| formula | symmetry | method | result | observed |
|---|---|---|---|---|
| beryllium imide (BeNH) | P4/nmm, tetragonal | DFT-r2SCAN | ρ 1.81 g/cc; energy relative to competing phases -12 meV atom⁻¹; E_coh per atom 4.51 eV atom⁻¹ | - |
| CaAuAl | Pnma | DFT-r2SCAN | ρ 6.88 g/cc; energy relative to competing phases -48 meV atom⁻¹; E_coh per atom 3.78 eV atom⁻¹; DOS(EF) 0.34 per eV per atom | - |
| HMoNaO5Zn | P212121, orthorhombic | r2SCAN+rVV10 | ρ 4.10 g/cc; energy relative to competing phases -2 meV atom⁻¹; E_coh per atom 4.74 eV atom⁻¹ | HMoNaO5Zn (Pnma): density = 3.965 g/cm³ (single crystal, calculated from lattice parameters, X-ray) |
| Bi2Mg2Te5 | P-3m1 | rev-vdW-DF2 | ρ 6.54 g/cc | - |